DFT results

| compound | space group | system | method | result |
|---|---|---|---|---|
| InGa2AlSe4 | P3m1 | -2% biaxial strain in the (0001) plane | LDA | computed minimum direct energy gap 1.104 eV |
| 1T-tantalum disulfide | P-3m1 | at 4 GPa | PBE+D3(BJ) | computed electronic band gap 0.00 eV |